DFT results

## Mo_i in amorphous InGaZnO₄, +5 charge state, average over supercells
r2SCAN results
remark: a learned potential made the glass; charge or spin leaves the guest in some cells
Bader charge on the molybdenum (Mo) atom before migration: 2.79 e
M_tot at the migration IS: 1 Bohr magnetons
NN distance of Mo (initial state, IS, of the migration path): 1.73 Å
lattice strain energy of the amorphous network before the migration jump: 12.73 eV

## pair of neutral Al and W atoms in vacuum, pair energy minus the sum of the isolated-atom energies, lowest state found
scalar-relativistic ωB97M-V results
remark: not checked against measurements
interatomic potential at 0.25 Å: 9069.7 eV
interatomic potential at 0.3 Å: 5757.3 eV
interatomic potential at 0.35 Å: 3845.8 eV
interatomic potential at 0.4 Å: 2675.9 eV
interatomic potential at 0.45 Å: 1911.1 eV
interatomic potential at 0.5 Å: 1384.1 eV

## an adlayer of Me-amd on Al-terminated RuAl(100), 1.07 nm² cell, Me-amd: N,N'-dimethylacetamidinate
rev-vdW-DF2 results
remark: not checked against measurements; a forced packing, past saturation
ΔEf per adsorbate at θ = 4.7 nm⁻² (ref. CH₄(g), NH₃(g), H₂(g)): 3.39 eV
ΔEf per adsorbate at θ = 5.6 nm⁻² (ref. CH₄(g), NH₃(g), H₂(g)): 4.65 eV

## an isolated pair of neutral Cr and Pd atoms, lowest electronic state found, classical scattering by the repulsive part of the potential, by centre-of-mass energy
scalar-relativistic PBE0 results
remark: not checked against measurements
momentum transfer cross-section σmt at a collision energy of 100 eV: 3.83 Å²
momentum transfer cross-section σmt at a collision energy of 300 eV: 2.43 Å²
momentum transfer cross-section σmt at a collision energy of 1000 eV: 1.37 Å²
momentum transfer cross-section σmt at a collision energy of 3000 eV: 0.724 Å²

## H-covered Si(001)-2×1, reaction GeH2(g) + H* → GeH3* (insertion in a surface bond) at a surface Ge atom next to Si, 2.36 nm² cell
r²SCAN+rVV10 results
ΔE_ZPE of the intrinsic activation barrier (adsorbed state → TS): -0.03 eV
zero-point energy correction to the transition-state energy relative to the separated reactants: 0.06 eV
ΔZPE_ads before reaction: 0.09 eV
ΔZPE of reaction (separated reactants → product): 0.14 eV

## layer of H adatoms on the (211) surface of Rh, slab area 1.07 × 10⁻¹⁴ cm² per cell
rev-vdW-DF2 results
integral formation energy per adsorbate at 0.9 nm⁻², referred to gaseous H₂: -0.56 eV
integral formation energy per adsorbate at 5.6 nm⁻², referred to gaseous H₂: -0.57 eV
integral formation energy per adsorbate at 9.4 nm⁻², referred to gaseous H₂: -0.51 eV
integral formation energy per adsorbate at 11.2 nm⁻², referred to gaseous H₂: -0.50 eV
integral formation energy per adsorbate at 13.1 nm⁻², referred to gaseous H₂: -0.49 eV
integral formation energy per adsorbate at 16.9 nm⁻², referred to gaseous H₂: -0.48 eV

## As_2O≡Ga• centre near the interface of Al₂O₃ on cation-terminated In₀.₅Ga₀.₅As(001), 0.5 Å into the In0.5Ga0.5As from interface 2, the lower cation-terminated (001) face of In0.5Ga0.5As against Al2O3, total charge 0, reaction: Ga-H + H′2 → Ga-H′ + HH′
r²SCAN+rVV10 results
remark: one path at one site in one model; the reactants have a lower arrangement; not checked against measurements
forward energy barrier: 0.24 eV
energy change of the reaction (products minus reactants): -0.48 eV

## bond-breaking step MoF₆* → MoF₅* + fluorine adatom on molybdenum (110) with a preadsorbed NH density of 10.7 nm⁻², slab area 1.12 × 10⁻¹⁴ cm² per cell
RPBE//rev-vdW-DF2 results
remark: DFT didn't follow the whole path
barrier height from the adsorbed reactant to the transition state: 1.75 eV

## CH₃CHCHC_ads on iridium (111)
r²SCAN+rVV10//rev-vdW-DF2 results
remark: the same calculation in rev-vdW-DF2 missed its lab check
formation energy (reference species: CH₄(g), H₂(g)): 3.00 eV

## InGaZnO₄ quenched into the amorphous state at 3 K ps⁻¹, In atom (bonded to 6 O at 2.07 to 2.38 Å), quenched structure 3, no defects
LAK on r²SCAN geometries results
remark: such values missed their lab check, which had only other elements; a learned potential made the glass
¹¹⁵In quadrupolar coupling constant C_Q: -97 MHz

## In-Ga-Zn oxide (amorphous, 2:2:1 metal atomic ratio), O atom (bonded to 2 In and 1 Ga; 3.32 Å from the defect) at interstitial H (charge -1; as a hydroxyl; nearest metals Zn at 2.5 Å, In at 2.6 Å, In at 2.6 Å, Zn at 2.9 Å and Ga at 3.0 Å)
HSE06 on r²SCAN geometries results
remark: such values missed their lab check; a learned potential made the glass; metals trap two of the electrons, and in HSE06 such forms are almost never as stable as charge +1; includes a lasting rearrangement of the glass
¹⁷O C_Q: 6.22 MHz

## fluorine-on-oxygen substitutional defect in amorphous indium-gallium-zinc oxide (In:Ga:Zn molar ratio of 2:1:3), averaged across sites
HSE06 results
remark: a learned potential made the glass; not checked against measurements; the sites that gave a value needn't be typical
reaction energy for filling the oxygen vacancy with ½F₂ (charge state +2 → +1, Fermi level at the CBM, negative if favorable): -4.32 eV

## Rh₂Si (No. 62), (1 0 1) facet, outer planes as cut: Rh/Si/Si/Rh at depths of 0.0/0.2/1.3/1.5 Å, axes: 5.5 × 3.9 × 7.4 Å
rev-vdW-DF2 results
remark: not checked against measurements
surface energy σ (at mid-range chemical potentials): 2.51 J/m²
surface energy σ (Si-poor limit): 2.62 J/m²
surface energy σ (Si-rich limit): 2.41 J/m²

## Al₂Cu (No. 140), migration of the bromine interstitial, fastest direction: [001]
r²SCAN+rVV10 + harmonic transition-state theory on rescaled r²SCAN geometries and vibrations results
remark: not checked against measurements; the small cell strains the interstitial, raising its energy; the small cell strains the saddle, raising its energy; the whole cell distorts at a saddle, so it may depend much on the cell's size; one saddle of the network is mostly a move of host atoms, with an assumed prefactor; one hop wasn't confirmed by a DFT saddle, so a barrier may be higher; most of the impurity would be trapped at vacancies, so a measured diffusivity would be lower
log10 of the diffusion coefficient in m²/s at 100 °C: -23.3
log10 of the diffusion coefficient in m²/s at 400 °C: -15.6
log10 of the diffusion coefficient in m²/s at 800 °C: -12.0
diffusion activation energy Q (from the slope of the Arrhenius plot at 400 °C): 1.29 eV
log₁₀[D₀/(m² s⁻¹)] at 400 °C: -5.9

## gaseous BMe2(CH2tBu), name: dimethyl(neopentyl)borane
ωB97M-V//ωB97X-D3(BJ) results
IP_vert: 10.04 eV
adiabatic IP: 9.07 eV

## polar Pca2₁ HfO₂ containing Gd on 6.25% of cation sites together with compensating O-site vacancies on 1.56% of O sites, (001) layer strained biaxially by 0%, random alloy modelled by a single Hf₃₀Gd₂O₆₃ SQS, no domain walls, long axis as 1 and polarization direction as 3, fluorite taken as the nonpolar reference
LDA results
remark: not checked against measurements
elastic constant C11: 403 GPa
elastic constant C22: 395 GPa
elastic constant C33: 386 GPa
elastic constant C23: 135 GPa
elastic constant C13: 133 GPa
elastic constant C12: 165 GPa

## gas-phase addition of Si₂H₆ to MoO₂Br₂ to form MoO(SiH₃O)(SiH₃)Br₂
ωB97M-V//ωB97X-D3(BJ) results
remark: not checked against measurements
ΔH‡(298 K) relative to separated reactants on the singlet surface: 132.3 kJ/mol

## 3C-SiC (No. 216), oxygen on the carbon site, 3C polytype, charge +1, spin 1/2, about Td symmetry, nucleus: Si with 4 C at 1.87 to 1.89 Å, 3.09 Å from the atom with the most spin, mean of 12 alike
PBEsol on HSE06 geometries results
remark: the cell is far too small for this state
spin density integrated over the atom's Voronoi cell: 0.009 electrons

## W(110) slab with a CN adsorbate layer, slab area 1.14 × 10⁻¹⁴ cm² per cell
rev-vdW-DF2 results
remark: a forced packing, past saturation
WF at 7.9 per nm²: 5.88 eV
mean atoms-in-molecules (Bader) net charge per adsorbate at 7.9 per square nanometre: -1.17 e

## isolated Mo adatom on Ru(0001) whose top layer contains Cu at a fraction of 1/4
transition-state theory on r²SCAN+rVV10 results
remark: not checked against measurements; the program warned about an electronic state; the slab's magnetism may be an artefact; the added element's arrangement is assumed
hopping rate per path in the easiest direction at 25 °C: 1e-10 s⁻¹
hopping rate per path in the easiest direction at 100 °C: 3.4e-06 s⁻¹
hopping rate per path in the easiest direction at 250 °C: 0.48 s⁻¹
hopping rate per path in the easiest direction at 400 °C: 350 s⁻¹

## reaction of Al(CH₃)₂Cl with CH₃OH to form Al(CH₃O)(CH₃)₂ and HCl in the gas phase
CCSD(T)//ωB97X-D3(BJ) results
ΔHr(T = 298 K): 26.6 kJ/mol

## Pd adatom on free-standing graphene with a F-passivated six-atom pore (one ring missing), one F on each of the 6 rim atoms
rev-vdW-DF2 on r²SCAN+rVV10 geometries results
remark: the same calculation in r2SCAN+rVV10 missed its lab check
binding strength at the deepest site, measured from the isolated atom (positive if bound): 1.56 eV
penetration transition-state energy vs. free atom: 0.30 eV
most favourable site energy, adatom on the perfect sheet taken as zero: -0.25 eV
ΔETS for passing through the sheet (ref. adatom on pristine sheet): 1.60 eV

## a-TiO₂ slab with 4.1 surface OH per nm², reaction MoCl5 → MoCl4* + Cl* at a full inhibitor layer of acetic acid (bound by AcOH + OH* → C2H3O2* + H2O; 4.1 per nm²), 1.46 nm² of surface per supercell
HSE06-D3(BJ)//r²SCAN+rVV10 results
remark: not checked against measurements; one patch of a glass that a learned potential made
ETS − E(separated reactants): -0.45 eV
Ea from the adsorbed state: 0.65 eV
shift of the transition-state energy by the inhibitor, inhibited less uninhibited surface, each at its best site: 1.12 eV
reaction energy from the separated reactants to the adsorbed products: -0.62 eV

## phosphosilicate glass (P/Si molar ratio 0.125, simulated as Si₃₂P₄O₇₄), reaction Si-O + HF → Si-F + H-O of one molecule with one Si-O bond, one scissile bond of 1.63 Å selected for a low-lying transition state, with 4 O around the target Si and 2 Si around the leaving O, whose other bond is at 127° to it
PBE0-D3(BJ) on r²SCAN+rVV10 geometries results
remark: not checked against measurements; the glass is a bond-switching model
energy of the pre-reaction complex relative to the gas-phase molecule and the bare glass: -0.40 eV